Q: What does r²SCAN give for the (001) facet of Sr$_2$Ga$_2$S$_5$ (strontium gallium sulfide) (space group Pbca) (half a plane of Sr termination above half a plane of Sr and S, from the bulk band edges)?
A: The CBM depth below vacuum is 1.83 eV.

Q: What does HSE give for the (100) facet of CaMnF$_6$ (calcium manganese fluoride) (space group Fm$\bar{3}$m) (F termination above CaMnF$_4$, from the bulk band edges)?
A: The CBM depth below vacuum is 5.44 eV.

Task: estimate the r²SCAN result for the (013) surface of La3CuO2S3 (space group Pnma) (ending in O over CuO, from the bulk band edges).
Answer: CBM depth below vacuum 2.50 eV

Task: estimate the HSE result for BaSi$_2$O$_2$N$_2$(110) surface (space group Pbcn) (SiN termination above O, from the bulk band edges).
Answer: CBM depth below vacuum 1.40 eV

Task: estimate the HSE result for MgZnSeS(11$\bar{2}$0) surface (space group R3m) (MgZnSeS termination above MgZnSeS, from the bulk band edges).
Answer: CBM depth below vacuum 3.42 eV

Task: estimate the r2SCAN+rVV10 result for CoC$_4$N$_2$H$_4$Cl$_2$(010) surface (space group Cmmm) (2 H termination above Cl, from the bulk band edges).
Answer: CBM depth below vacuum 4.07 eV

Q: What does r2SCAN+rVV10 give for Te(02$\bar{2}$1) surface (space group R$\bar{3}$) (Te termination above Te and Te, from the bulk band edges)?
A: The CBM depth below vacuum is 4.13 eV.
As measured, Te (P3121) has an electron affinity of 4.6 eV.

Task: estimate the r2SCAN+rVV10 result for the (100) facet of SrCaZnAs$_2$ (strontium calcium zinc arsenide) (space group Cmc2$_1$) (SrCaZnAs$_2$ termination above SrCaZnAs$_2$, from the bulk band edges).
Answer: CBM depth below vacuum 2.90 eV

Q: What does r²SCAN give for the (010) surface of Zn3BeO4 (space group Pmn21) (ending in O over Zn, from the bulk band edges)?
A: The CBM depth below vacuum is 4.42 eV.

Q: What does HSE give for the (010) facet of CaNb$_2$O$_6$ (calcium niobium oxide) (space group Pbcn) (2 O termination above 2 O and 2 O, from the bulk band edges)?
A: The CBM depth below vacuum is 3.32 eV.

Q: What does r²SCAN give for Cs$_2$NaC$_6$N$_9$(11$\bar{2}$0) surface (space group P6$_3$/m) (N termination above N, 4 C (out of C$_4$N$_4$), 4 N (out of C$_4$N$_4$) and N, from the bulk band edges)?
A: The CBM depth below vacuum is 1.81 eV.

Q: What does r²SCAN give for AgAlSeS(101) surface (space group I2$_1$2$_1$2$_1$) (Se termination above Al, from the bulk band edges)?
A: The CBM depth below vacuum is 4.10 eV.

Q: What does r²SCAN give for the (100) facet of Ba$_4$Ti$_3$O$_{10}$ (barium titanium oxide) (space group I4/mmm) (Ba$_4$Ti$_3$O$_{10}$ termination above Ba$_4$Ti$_3$O$_{10}$, from the bulk band edges)?
A: The CBM depth below vacuum is 2.48 eV.

Task: estimate the r²SCAN result for the (012) surface of La3CuO6 (space group P2/m) (ending in O over O and LaO, from the bulk band edges).
Answer: CBM depth below vacuum 4.59 eV

Task: estimate the r²SCAN result for SrSe$_2$O$_5$(001) surface (space group P$\bar{1}$) (O termination above Se, from the bulk band edges).
Answer: CBM depth below vacuum 3.14 eV

Q: What does HSE give for the (100) surface of Na4Be2SnSi6O18·2H2O (space group C2/c) (ending in half a plane of Be over 2 O, from the bulk band edges)?
A: The CBM depth below vacuum is 1.92 eV.

Q: What does r²SCAN give for Ba(PF$_6$)F(01$\bar{1}$) surface (space group P$\bar{1}$) (F termination above F, F and P, from the bulk band edges)?
A: The CBM depth below vacuum is 2.23 eV.

Q: What does HSE give for the (130) facet of BaLaAgSe$_3$ (barium lanthanum silver selenide) (space group Cmcm) (Ag termination above BaSe, from the bulk band edges)?
A: The CBM depth below vacuum is 2.52 eV.

Q: What does HSE give for the (0001) facet of Mg$_3$BiSb (magnesium bismuth antimonide) (space group P3m1) (half a plane of Mg termination above Sb, from the bulk band edges)?
A: The CBM depth below vacuum is 3.34 eV.

Q: What does HSE give for the (001) facet of CaNi$_2$O$_3$(O$_2$) (space group Pmmn) (2 O termination above Ca and O, from the bulk band edges)?
A: The CBM depth below vacuum is 5.80 eV.

Task: estimate the HSE result for MgMoTeO$_6$(001) surface (space group P2$_1$2$_1$2) (2 O termination above Mo, from the bulk band edges).
Answer: CBM depth below vacuum 4.58 eV

Q: What does r²SCAN give for the (111) surface of Fe5O8 (space group C2/m) (ending in O over Fe2O2, O and Fe, from the bulk band edges)?
A: The CBM depth below vacuum is 5.54 eV.

Q: What does HSE give for the (111) facet of LiBa$_2$Cu$_3$O$_6$ (lithium barium copper oxide) (space group Fmmm) (half a plane of Cu termination above O, from the bulk band edges)?
A: The CBM depth below vacuum is 3.35 eV.

Q: What does HSE give for the (100) facet of KTlO (potassium thallium oxide) (space group C2/m) (K termination above Tl, from the bulk band edges)?
A: The CBM depth below vacuum is 1.97 eV.